Simulation summary

| Compound | Symmetry | Case | Theory | Electron work function [eV] |
|---|---|---|---|---|
| FeSb2 | - | (001) film, about 8 Å thick | AM05 | 4.15 |
| Ga1 Lu2 Mg1(110) | Fm-3m, cubic | 5.0 Å thick | PBEsol | 3.81 |
| Mo1 N1 Ti1(110) | I41md, tetragonal | 5.9 Å thick | SCAN | 3.55 |
| Si1 Ti1(010) | Cmmm, orthorhombic | 8.4 Å thick | revPBE | 3.46 |